DFT results

DFT-HSE06 gives the B–vacancy complex (B_Al–V_Al) in 2H-AlN (charge -2, spin 1/2, about C1 symmetry, nucleus: Al with 4 N at 1.87 to 1.95 Å, 1.95 Å from the atom with the most spin) (remark: the isotropic part lacks core polarization) a ²⁷Al isotropic hyperfine coupling constant of -25.8 MHz and a ²⁷Al dipolar hyperfine coupling b (A_∥ = a_iso + 2b) of 0.91 MHz.
ωB97M-V//r²SCAN+rVV10 gives SiH3 adsorbed on α-cristobalite SiO2(101) with 2.4 × 10¹⁴ OSiMe3 and 2.4 × 10¹⁴ OH per cm² (coverage 0.61 per nm², reacted: split into SiCH5 (with CH3 from the surface, unbound) and H (on Si), 1 Si-H bond opened) (remark: not checked against measurements; one of several forms of this termination; other products may be lower) a reactive chemisorption energy, gas-phase reference (negative = exothermic) of -0.25 eV.
LAK + Boltzmann transport with a constant relaxation time gives SnNi3 (Pmmn, #59) (r2SCAN structure, axes a < c < b) (remark: the same calculation in r2SCAN missed its lab check on Hall coefficients for a constant mean free path; the mean Hall coefficient's sign depends on the scattering that is assumed) a weak-field ordinary Hall coefficient at 295 K with the magnetic field along the a axis of 0.053 ×10⁻¹⁰ m³/C, an ordinary Hall effect (OHE) coefficient in a weak b-axis magnetic field at 295 K (negative for electrons) of -0.123 ×10⁻¹⁰ m³/C, an initial slope dρ_H/dB of the ordinary Hall resistivity at 295 K for B ∥ c (negative if electron-like) of 0.612 ×10⁻¹⁰ m³/C and a direction-averaged initial slope dρ_H/dB of the ordinary Hall resistivity at 295 K (negative if electron-like) of 0.181 ×10⁻¹⁰ m³/C.
DFT-r2SCAN gives an O atom (bonded to 2 In and 1 Ga; 3.00 Å from the defect) at interstitial H (charge -1; as a hydroxyl; nearest metals Zn at 2.4 Å, Zn at 2.5 Å, In at 2.6 Å, Zn at 3.0 Å and Ga at 3.4 Å) in amorphous-phase InGaZnO4 (remark: such values missed their lab check; a learned potential made the glass; metals trap two of the electrons, and in HSE06 such forms are almost never as stable as charge +1) a ¹⁷O C_Q of 3.86 MHz and a η (EFG) of 0.63.